1. In7Te10 (indium telluride) [R32, no. 155], Te-site Mo (MoTe) (site 3 of 5), on 1 of 20 sublattice sites: GGA-PBEsol cell spin magnetic moment 4 μ_B, max. atomic spin moment ms 2.752 μ_B
2. Ag2TlAsS4 [I222, no. 23], (010) surface plane, 10.1-Å-thick slab: r2SCAN meta-GGA surface energy γ 0.19 J/m^2
3. TiCu2Al [Fm-3m], Cr substituting for Ti, 1 in 8: DFT-LDA density of states within about 0.4 eV of the Fermi energy 0.471 states/eV per atom, spin polarization around the Fermi energy 15.75 %, cell spin magnetic moment 3.342 μ_B, max. atomic spin moment ms 3.200 μ_B
4. Ru-Ni-Al compound RuNiAl12 [Amm2, no. 38], neutral Al vacancy (VAl) (next to 9 Al and 2 Ni), 28-atom simulation cell: r2SCAN meta-GGA density of states within about 0.4 eV of the Fermi energy 0.316 states/eV per atom
5. Rh-Ni compound RhNi3 [I4/mmm, no. 139], (100) surface plane, 7.1-Å-thick slab: vdW-DF2 (remark: doubtful: it includes the strain energy of another functional's geometry) surface energy γ 1.59 J/m^2
6. BaLaMn2S5 [P4/mmm], neutral S vacancy (site 1 of 2), 36-atom cell: PBEsol+DMFT (remark: not the ground state) largest lasting magnetic moment of any d shell in the paramagnetic regime 4.285 μ_B, maximum instantaneous local moment of a d shell 4.350 μ_B
7. MgCu2In [P63/mmc], neutral Cu vacancy, 32-atom cell: OFR2 density of states within about 0.4 eV of the Fermi energy 0.318 states/eV per atom
8. CsZnBr3 (cesium zinc bromide) [C2/m, no. 12]: DFT-LDA (remark: doubtful: it relaxed to a cell whose proportions differ from the given one's by over 8%) formation energy per atom -1.65 eV per atom